First-principles data

According to HSE06 on r2SCAN geometries, a Zn atom (bonded to 4 O; 2.37 Å from the defect) at interstitial H (charge -1; as H on metal; nearest metals Ga at 1.6 Å, Zn at 2.4 Å, Zn at 2.4 Å, Zn at 2.8 Å and In at 3.0 Å) in low-density amorphous structure of InGaZnO$_4$ at 5.24 grams per cubic centimetre (remark: such values missed their lab check; a learned potential made the glass; usually not the lowest form at this charge) has a ⁶⁷Zn quadrupole coupling C_Q (eQV_zz/h) of -25.2 MHz.